r2SCAN+U run on CrCuO₂ (C2/m, #12) finished: calculated band gap Eg = 2.03 eV; vs experimental value: CrCuO2 (R-3m): band gap 3.2 eV
HSE run on Cr₂AlS₄ (Fd3̄m, #227) finished: calculated band gap Eg = 0.00 eV
HSE run on K3BiO3 (I-43m) finished: calculated band gap Eg = 4.08 eV
HSE run on K3AgCu2F9 (P-3m1) finished: calculated band gap Eg = 0.51 eV